With DD-RSH-CAM, we obtain for N substituting for O (N_O) in CuMgVO4 [Cmcm, #63] (8f (0, 0.24, 0.53)) (remark: further charges may be stable) a (0/−1) defect level above the top of the valence band of 2.70 eV and a (0/−1) defect level below the bottom of the conduction band of 1.38 eV.

With DFT-r2SCAN, we obtain for the (100) surface of SrCoGa4 [Pmma] (ending in half a plane of Ga over Ga and SrCoGa) a shift of the outer Ga atoms toward the vacuum, relative to the slab midplane of -0.10 Å.

With DFT-r2SCAN, we obtain for a random alloy of Sc0.5Ti0.5Pd2In [Fm-3m] an avg. NN spacing (Sc–Pd) of 2.84 Å and an avg. NN spacing (Ti–Pd) of 2.76 Å.

Calculations on the Hf vacancy (V_Hf) in monoclinic hafnia with DFT-HSE06 (remark: the host may rearrange around v_Hf(-1); v_Hf(-4) may not be converged) yield a (−1/−4) defect level above the top of the valence band of 2.08 eV and a (−1/−4) defect level below the bottom of the conduction band of 3.61 eV.

With r2SCAN with HSE06 band edges, we obtain for a Ba antisite on the Sc site (Ba_Sc) in Ba2Sc2(B2O5)(BO3)2 [C2/c, #15] (Wyckoff site 4a, x = 0, y = 0, z = 0) (remark: further charges may be stable) a zero-phonon line for electron capture in charge state 0 of 4.12 eV, a structural relaxation energy after a defect of charge 0 captures an electron of 1.24 eV, a mean phonon energy of the q → q − 1 electron-capture transition with q = 0 of 84 meV, a classical ΔE_b for nonradiative electron capture at charge 0 of 1.68 eV, a luminescence band maximum for radiative capture of an electron by the defect with charge 0 of 2.88 eV and a luminescence band width at 300 K for capture of an electron by the defect with charge 0 of 0.79 eV.

Calculations on the neutral Hg vacancy (V_Hg) in HgZnTe2 [I-42d, #122] (Hg-rich) with r2SCAN+rVV10 yield an unrelaxed formation energy E_f of 2.06 eV and a net magnetic moment change Δμ of 0.0 μ_B.

With DFT-r2SCAN, we obtain for the (10-14) AgMn3Cr8S16 surface [R3m, #160] (terminated by Ag (out of AgMn) over 4 S and Cr4S4) an E_vac − E_F of 5.2 eV.

Calculations on the (111) antiperovskite Mn3RhN surface (terminated by Mn3Rh over N) with DFT-r2SCAN yield an E_vac − E_F of 4.5 eV.

Calculations on the (10-11) Y4MgAg2Zn surface [R-3m, #166] (terminated by Mg over Y) with DFT-r2SCAN yield an E_vac − E_F of 3.1 eV.

With r2SCAN+rVV10, we obtain for MnTiS4 [P2/m] an electron affinity (EA) of a single layer of 5.66 eV, a layer thickness between outermost atomic planes of 2.80 Å, a layer strain upon isolation from the bulk of 0.0 %, a layer-to-layer distance in the crystal of 5.88 Å and a closest atomic contact between neighboring layers of 3.62 Å.

Calculations on the As vacancy (V_As) in orthorhombic arsenic(V) oxide (4a site (0.12, 0.65, 0.9), in equilibrium with the host's decomposition products) with r2SCAN with HSE06 band edges (remark: further charges may be stable) yield a ΔE_f(q = +1) with the Fermi energy at the VBM of 6.60 eV, a ΔE_f(q = 0) with the Fermi energy at the VBM of 8.39 eV, a ΔE_f(q = -1) with the Fermi energy at the VBM of 10.81 eV, a ΔE_f(q = -2) with the Fermi energy at the VBM of 14.01 eV, a ΔE_f(q = -3) with the Fermi energy at the VBM of 16.77 eV and a ΔE_f(q = -4) with the Fermi energy at the VBM of 20.17 eV.

Calculations on the (331) Cs2TaCl6 surface [Fm-3m, #225] (terminated by 2 Cl over CsCl, from the bulk band edges) with DFT-HSE06 yield a VBM depth below vacuum of 4.9 eV.

With r2SCAN+U+rVV10, we obtain for Cs2NaCoCl6 [Immm, #71] an E_form of -1.7 eV per atom.

With DFT-r2SCAN, we obtain for the (011) surface of YSc5In6 [Immm] (ending in In over Y and, on the other side, ending in Sc over In, Sc, In, Sc, In, Sc and In) a mean specific surface energy of 1.36 J/m^2 and an average tensile surface stress (τ_11 + τ_22)/2 of 0.5 N/m.

Calculations on Al_i migration in gallium(III) phosphide (GaP) (singly positive) with DFT-r2SCAN yield a three-dimensional diffusion barrier of 1.33 eV.

Calculations on κ-Co3AlC [Pm-3m] with DFT-r2SCAN yield a Co–C nearest-neighbor distance of 1.86 Å and a Co–Al nearest-neighbor distance of 2.63 Å.

With r2SCAN with HSE06 band edges, we obtain for a K interstitial (K_i) in potassium uranate (K2UO4) [I4/mmm, #139] a (+1/0) defect level above the top of the valence band of 2.81 eV and a (+1/0) defect level below the bottom of the conduction band of 1.11 eV.

With r2SCAN+rVV10 with HSE06 band edges, we obtain for Se substituting for I (Se_I) in Tb7RhI12 [R-3, #148] (Wyckoff position 18f (0.05, 0.18, 0.84), at the chemical potential limit most favorable to the defect) (remark: further charges may be stable) a ΔE_f(q = -1) with the Fermi energy at the VBM of 1.05 eV.

Calculations on the (10-1) La3AlCrS7 surface [P2_1, #4] (terminated by 0.5 S (out of LaS) over half a plane of Cr, S, S, LaS0.5 (out of LaS) and LaS) with DFT-r2SCAN yield a surface energy of 0.8 J/m^2.

Calculations on Ru3Sn7 [Im-3m, #229] with DFT-r2SCAN yield a DOS(E_F) (with SOC) of 0.40 per eV per atom.

Calculations on the (101) BaMg2Bi2 surface [I4/mmm, #139] (terminated by half a plane of Ba over Mg, from the bulk band edges) with r2SCAN+rVV10 yield a VBM depth below vacuum of 2.6 eV.

Calculations on the (110) Al2BiAs surface [I-42d, #122] (terminated by Al over BiAs) with r2SCAN+rVV10 yield a shift of the outer Al atoms toward the vacuum, relative to the slab midplane of -0.59 Å.

Calculations on the (100) olivine Mn2GeS4 surface (terminated by Mn over 2 S) with DFT-r2SCAN yield a shift of the outer Mn atoms toward the vacuum, relative to the slab midplane of -1.54 Å.

With r2SCAN+rVV10 with HSE06 band edges, we obtain for N on Se's site in CdSc2Se4 [Fd-3m] (in the growth that favours it most) a ΔE_f(q = +1) with the Fermi energy at the VBM of 3.23 eV, a ΔE_f(q = 0) with the Fermi energy at the VBM of 2.45 eV and a ΔE_f(q = -1) with the Fermi energy at the VBM of 2.50 eV.